Simulation summary

compound & symmetry & case & functional & remark & result \\
\hline
alpha-quartz SiO$_{2}$ & P3$_{2}$21 & pair made of a vacant Si site and an interstitial H atom, charge +1, C1 symmetry, local vibrational mode: the highest of 3 found about its light atoms, mainly a stretch of O-H & r²SCAN & further local modes may be missing; may depend on the cell's size and k-points & harmonic wavenumber 3806 cm-1; harmonic wavenumber (D in place of the defect's H) 2772 cm-1; harmonic wavenumber (¹⁸O in place of ¹⁶O at an O 0.96 Å from the defect's H) 3794 cm-1 \\
clean Si(111)-2×2 with adatoms & - & band of the symmetric Sn-H stretch of SnH3 bonded to Si (one mode per cell) at the reacting site after the step SnH4(g) → SnH3* + H* (at an adatom and the nearest rest atom (bare Si and bare Si)), 1.5 nm² cell & r²SCAN+rVV10 & the product may have lower forms & harmonic wavenumber 1893 cm-1; anharmonic wavenumber (Morse estimate) 1828 cm-1; harmonic wavenumber with D in place of H 1341 cm-1 \\
β-Si3N4(0001) with 6.0 NH2 and 6.0 NH per nm² & - & band of the Mo-N stretch of N bonded to Mo and Si (mixed with the twist of NH2 bonded to two Si; Si-N stretch of N bonded to Mo and Si; one mode per cell) at the reacting site before the step N-MoF5* + NH3 → N-MoF4(NH2)* + HF (earlier: MoF6 binds at N-H and loses F as HF; one surface proton had also moved), 1.5 nm² cell & r²SCAN+rVV10 & such values missed their lab check in r2SCAN+rVV10 & harmonic wavenumber 1105 cm-1 \\
amorphous HfO2 with 6.7 F per nm² & - & band of the antisymmetric Hf-F stretch of F bonded to two Hf (mixed with the skeletal bend at Hf bonded to five F and O; one mode per cell), 1.2 nm² cell & GGA-PBEsol & such values missed their lab check in r2SCAN+rVV10; one small patch, and a learned potential made the glass & harmonic wavenumber 377 cm-1 \\